Simulation summary

Y6Rh5Au [Cmmm, #65] was studied in r2SCAN, where its CIELAB lightness L* equals 72, its a* (CIELAB colour) equals 9, its CIE b* equals 10 and its CIE 1976 a,b chroma equals 13. Ba2GaAsN [P21/m] was studied in r2SCAN+rVV10, where its ρλ along the worst axis equals 130 ×10⁻¹⁶ Ω m².